Calculated properties

gaseous Si(NMe2)2(NEtMe) (name: bis(dimethylamido)(ethylmethylamido)silicon) was studied in binary-encounter-Bethe (BEB) theory on G0W0 levels//ωB97X-D3(BJ) (remark: not checked against measurements), where its electron energy at which the ionization cross section peaks equals 72 eV. An ordered monolayer of the aminosilane C15H36N2Si (O-H* + R-SiMe2(NMe2) → O-SiMe2R* + HNMe2, R = 11-aminoundecyl) on hydroxylated α-Al2O3(0001) (15.3 bridging OH/nm²) (molecules packed at 3.41 per nm², 2 to a cell) was studied in optB88-vdW on rev-vdW-DF2 geometries (remark: not checked against measurements), where its ΔE_rxn per molecule (vs uncoated surface + gas, negative if favourable) equals -0.64 eV. A C atom (bonded to H, 2 C and Ni; one of 4 alike) of intact adsorbed NiCp2 on pristine ruthenium (0001) substrate (θ = 0.99 nm⁻²) was studied in r2SCAN+rVV10 (remark: partly dissociated, with a bond stretched by over 18%), where its length of the C–H bond equals 1.09 Å, its smallest bond length d(C–C) equals 1.42 Å, its longest C–C bond length equals 1.45 Å, its length of the C–Ni bond equals 1.96 Å and its z − z(top heavy atom of the adsorbate-free surface) equals 3.2 Å. Within HSE06 hybrid DFT, Si on C's site next to interstitial O in 4H-SiC (space group P63mc) (4H polytype, charge -1, spin 1/2, on the hexagonal site of C, about Cs symmetry, nucleus: Si with 3 C at 1.86 to 1.89 Å and 1 Si at 2.22 Å, 2.22 Å from the atom with the most spin) (remark: this charge is never the stable one; the isotropic part lacks core polarization) is found to have a ²⁹Si Fermi contact term of -180 MHz and an anisotropic HF interaction constant b for ²⁹Si (defined by A∥ = a + 2b) of -28.7 MHz. The H_i-Sn_Hf associate in baddeleyite-type HfO2 (total magnetic moment 0 μB for q = -1 and 1 μB for q = -2, metastable configuration at q = -1) was studied in HISS + one-dimensional multiphonon theory with HSE06 coupling (remark: one charge is never the lowest (negative U); the pair isn't bound at some charges; from an extrapolated curve; such values missed their lab check badly, and real capture can be far faster), where its electron-capture cross section of the -1 charge state at 300 K, direct multiphonon process equals 1e-16 cm². ZrC (space group No. 225) (under uniaxial tension along [100], all other stress components relaxed) was studied in r2SCAN meta-GGA (remark: past the first instability in r2SCAN), where its volume strain εV in tension at ε = 25% equals 18.3 % and its volume strain εV in tension at ε = 27.5% equals 20.2 %. hydroxylated MgO(111), with 13.1 bridging OH per nm², after replacing 1.1 OH per nm² by F (0.92 nm² cell) was studied in r2SCAN+rVV10, where its average Bader charge on added F atoms coordinated to 3 Mg equals -0.92 e and its mean length of the F-Mg bonds formed by added F with Mg coordination number 3 equals 1.995 Å. an unsupported 8-cation-layer (101) slab cleaved from ferroelectric o-ZrO2 (Pca21) (unpassivated film, in-plane lattice biaxially strained by -1.5%, c is the polar axis) was studied in r2SCAN+rVV10 (remark: not checked against measurements), where its σ11 for bulk material strained to match the film (axis 1 along the 4.99 Å in-plane cell edge, tension positive) equals -6.26 GPa, its in-plane normal stress of the equally strained bulk transverse to the 4.99 Å lattice vector (positive in tension) equals -5.62 GPa and its magnitude of the in-plane shear stress along the 4.99 Å cell edge in the bulk crystal at the same strain equals 0.06 GPa. Within ωB97M-V/SMD//B3LYP-D4, the breaking of the Ge-O bond in a cluster model of SiGe, Ge(SiH3)3-OH, on reaction with HCl in the aqueous phase (extra explicit H2O: 3, etchant: 1 mol/L, preassociated, mechanism: associative) (remark: this method missed its lab check) is found to have a reactant-complex free energy at 25 °C, referenced to the free reactants of 8.3 kJ/mol, a free energy of the Ge–Cl bond-forming transition state TS1 relative to the isolated reactants at 25 °C of 17.5 kJ/mol, a free energy ΔG of the reaction intermediate referenced to infinitely separated reactants (adduct, 25 °C) of -20.6 kJ/mol and a relative free energy of the product complex (PC) at 25 °C, with the sum of the isolated reactants set to zero of -22.9 kJ/mol. Ni_Ti in rutile TiO2 (N↑ − N↓ equivalent to 1 μB at q = +1 and 0 μB at q = 0) was studied in HSE06 hybrid DFT (remark: one charge is never the lowest (negative U); the spin is unsure; the same atoms are lower as another defect; depends on the cell's size; from an extrapolated curve; such barriers missed their lab check, and real ones can be far lower), where its Marcus electron-capture barrier, q = +1 equals 0.86 eV. diffusion of Ta in the plane of the coincidence interface of Cu(111) with Si-terminated 3C-SiC(111) (13:9 coincidence cell, rotation angle 13.9°, SiC strained by -1.4% and -1.4%) was studied in r2SCAN meta-GGA (remark: this method missed its lab check; an idealized interface), where its relative stability of substitutional Ta (energy above the lowest-energy Ta state there) equals 0.00 eV and its E(Ta_Cu + V_Cu pair) − E(most stable Ta state there) equals 0.89 eV. Within r2SCAN-D4/SMD//B3LYP-D4, OH⁻ attack on Si(SiH3)3–Br (molecular model of silicon after a halogen etch) in water with rupture of the Si–Br bond (3 extra explicit H2O, [etchant] = 1 M, direct route, no adduct) (remark: this method missed its lab check; rough, as its top isn't a saddle) is found to have a Δ‡G at 25 °C (greatest increase from the reactants or any preceding local minimum) of 31.8 kJ/mol and a log10 of the Eyring rate constant per bond (s⁻¹) at 25 °C and 1 M etchant of 7.2. Within HISS + one-dimensional multiphonon theory with HSE06 coupling, B_i in diamond (C) (total magnetic moment 0 μB for q = +1 and 1 μB for q = 0, metastable configuration at q = +1) (remark: other routes probably dominate; such values missed their lab check badly, and real capture can be far faster) is found to have a σp(T = 300 K) for direct multiphonon capture of a hole at a defect of charge 0 of 3.8e-22 cm². Within HSE06 ΔSCF on r2SCAN+rVV10 geometries, an F atom (in F5W; bonded to W; F-W 1.88 Å) of the adsorbed product of the step S-H* + WF6 → S-WF5* + HF on zinc-blende ZnS(110) with a monolayer of H2S (one per top-layer Zn) that is one-third dissociated to SH and H (θ = 0.82 nm⁻²) (remark: its lab check passed, but had no case like this; the surface is metastable, as it has a lower form; the product may have lower forms; less sure, as electrons probably drifted into a level that the hole pulls down) is found to have a binding energy Eb of the fluorine 1s level with respect to the vacuum level of the surface without adsorbates (calibrated to one measured line) of 689.22 eV. Re on Al's site in YAl3N4 (space group Cm) (an ordered alloy, on the 2a site with 4 N neighbours at a mean 1.96 Å) was studied in HSE06 hybrid DFT, where its closest rhenium–nitrogen distance, charge state +1 equals 1.93 Å, its magnitude of the Re displacement from its lattice site for defect charge +1 equals 0.21 Å, its closest rhenium–nitrogen distance, charge state 0 equals 1.92 Å, its magnitude of the Re displacement from its lattice site for defect charge 0 equals 0.54 Å, its closest rhenium–nitrogen distance, charge state -1 equals 1.92 Å and its magnitude of the Re displacement from its lattice site for defect charge -1 equals 0.63 Å. Within HSE06 hybrid DFT, a Si atom (bonded to 3 Si at 2.34 to 2.40 Å and 1 Al at 2.38 Å; bonded to the added Al; 1.7 Å into the Si from the Si/SiO2 interface at the channel's upper face) at a Si dangling bond (backed by two Si and one O) with Al in place of the Si (charge 0; 0.7 Å into the Si from the Si/SiO2 interface at the channel's upper face) in a stack of HfO2-on-SiO2 dielectric stack on the (001) surface of silicon (remark: one small model of the interface) is found to have a Si IAO charge (ground state) of -0.27 e.